Calculated properties

- Mo3CrC3 (Pmn21): r2SCAN calculated band gap 0.00 eV
- CuCdSi3As5 (P21): r²SCAN+rVV10 calculated band gap 0.61 eV